Simulation summary

At the DFT (PBEsol) level, the Lu(Au) defect in A15 V3Au (1-in-8 replacement) shows a N(E) within ~0.4 eV of EF of 1.354 states/eV per atom.
According to DFT-LDA, a neutral B interstitial in Ti5Nb3C4 (Cm) (24-atom cell) has a N(E) within ~0.4 eV of EF of 0.571 states/eV per atom.